* Fe₅MnB₃ [I4/mcm, #140]: r2SCAN volume per atom 9.5 Å^3/atom
* Be2Nb2O7 [P-1]: PBEsol formation enthalpy -2.71 eV/atom
* V₂RuO₆ [P2₁/c, #14]: r²SCAN+U crystal density 5.47 g/cm^3, energy above the lowest-energy combination of other phases 10 meV/atom, density of states at the Fermi level 0.16 per eV per atom
* Pt₃Zr [R3̄m, #166]: the RPA on formation and cohesion (on r²SCAN's orbitals) RPA atomization energy per atom 6.77 eV/atom
* SrSn2Sb2As4 [P3m1]: r2SCAN formation enthalpy -0.34 eV/atom
* Sr2FeRuO6 [C2/m]: r2SCAN formation enthalpy -2.23 eV/atom
* Mg4VO5 [I4/mmm]: r2SCAN shear modulus 129 GPa, Young's modulus 310 GPa
* Sn₂ZrHfO₆ [R3, #146]: r²SCAN+rVV10 formation enthalpy -2.73 eV/atom
* Mg2CoH7 [Fm-3m]: r2SCAN formation enthalpy -0.10 eV/atom
* La₅P₃Te [Cm, #8]: HSE06 magnetic moment per atom 0.03 μB/atom
* CuCrO2 [R-3m]: r²SCAN+U energy gain of the lowest magnetic state found (collinear or noncollinear) over the trial's own order 0.0 meV per magnetic atom, frozen-geometry noncollinear (NCL) energy gain 0.8 meV per magnetic atom, energy gain of noncollinear order over the lowest collinear state 0.0 meV per magnetic atom, noncoplanar stabilization energy relative to the most stable coplanar or collinear spin configuration 0.0 meV per magnetic atom, stabilization energy of the lowest collinear or noncollinear state relative to the ferromagnet 7 meV per magnetic atom, magnetization allowing for noncollinear spins 0.00 T
* Cu2NiWS5 [P3]: r²SCAN+rVV10 crystal density 5.71 g/cm^3, density of states at the Fermi level 0.34 per eV per atom
* Ga6B [P-1]: r2SCAN crystal density 5.72 g/cm^3, energy above the lowest-energy combination of other phases 79 meV/atom, cohesive energy E_c 3.24 eV/atom, density of states at the Fermi level 0.17 per eV per atom
* Ni₄NaO₈ [C2/m, #12], (001) slab: r2SCAN valence band maximum below the vacuum level 3.96 eV
* FeGeF₇ [P2₁/m, #11]: r²SCAN+U+rVV10 crystal density 3.72 g/cm^3, energy above the lowest-energy combination of other phases 10 meV/atom
* ZrScMgN₃ [P3m1, #156]: HSE06 calculated energy gap 1.87 eV
* Cu₅Pt₆Ti [Cmmm, #65]: r2SCAN formation enthalpy -0.43 eV/atom
* NaCo9Si4 [I4/mcm]: r2SCAN crystal density 6.60 g/cm^3, energy above the lowest-energy combination of other phases 99 meV/atom, cohesive energy E_c 4.62 eV/atom, density of states at the Fermi level 0.52 per eV per atom
* ScNbMo2 [Fm-3m]: r2SCAN volume per atom 17.2 Å^3/atom
* Zn₂Ag₂SiO₅ [P2₁/c, #14]: r2SCAN volume per atom 14.4 Å^3/atom
* VTiTbN₄ [Pnma, #62]: r2SCAN formation enthalpy -1.34 eV/atom
* ZrAl₆Sr₇O₁₈ [R3̄, #148]: r2SCAN shear modulus 82 GPa, Young's modulus 208 GPa
* MnSb₂Se₅ [P1, #1]: r²SCAN+rVV10 volume per atom 25.9 Å^3/atom
* Ni₂O₅S [I4₁/amd, #141]: r²SCAN+U compression modulus 142 GPa